Simulation summary

| compound | symmetry | functional | result |
|---|---|---|---|
| rhombohedral nickelic sulfate | R-3 | r2SCAN+U | average Bader volume of Ni 8.1 Å^3; average Bader volume of S 3.4 Å^3; average Bader volume of O 14.6 Å^3 |
| hexagonal La6PtSn2 | P-62m | DFT-r2SCAN | average Bader volume of La 28.4 Å^3; average Bader volume of Pt 35.7 Å^3; average Bader volume of Sn 42.2 Å^3 |
| cubic Fe2Zn11 | I-43m | DFT-r2SCAN | average Bader volume of Fe 12.8 Å^3; average Bader volume of Zn 13.8 Å^3 |
| monoclinic NdCrOS2 | C2/m | DFT-r2SCAN | average Bader volume of Nd 16.9 Å^3; average Bader volume of Cr 9.5 Å^3; average Bader volume of O 12.0 Å^3; average Bader volume of S 23.0 Å^3 |
| YPt2Zn9 | I41/amd | DFT-r2SCAN | average Bader volume of Y 17.0 Å^3; average Bader volume of Pt 21.6 Å^3; average Bader volume of Zn 14.1 Å^3 |
| hexagonal Zr6PtSe2 | P-62m | DFT-r2SCAN | average Bader volume of Zr 17.6 Å^3; average Bader volume of Pt 26.7 Å^3; average Bader volume of Se 24.7 Å^3 |
| monoclinic ZnTa2(P2O7)3 | P21/c | DFT-r2SCAN | average Bader volume of Zn 8.4 Å^3; average Bader volume of Ta 8.9 Å^3; average Bader volume of P 2.8 Å^3; average Bader volume of O 16.3 Å^3 |
| orthorhombic Sc3HfIr2 | Pmc21 | DFT-r2SCAN | average Bader volume of Sc 11.6 Å^3; average Bader volume of Hf 16.3 Å^3; average Bader volume of Ir 33.9 Å^3 |
| orthorhombic TaNbV2Ni2 | Amm2 | DFT-r2SCAN | average Bader volume of Ta 16.3 Å^3; average Bader volume of Nb 15.4 Å^3; average Bader volume of V 11.7 Å^3; average Bader volume of Ni 13.8 Å^3 |
| tetragonal CeOsGe3 | I4mm | DFT-r2SCAN | average Bader volume of Ce 20.9 Å^3; average Bader volume of Os 22.5 Å^3; average Bader volume of Ge 18.4 Å^3 |
| rhombohedral GaNb3(PO4)6 | R3 | DFT-r2SCAN | average Bader volume of Ga 6.5 Å^3; average Bader volume of Nb 8.8 Å^3; average Bader volume of P 2.8 Å^3; average Bader volume of O 16.3 Å^3 |
| orthorhombic elemental silicon | Imma | DFT-r2SCAN | average Bader volume of Si 20.8 Å^3 |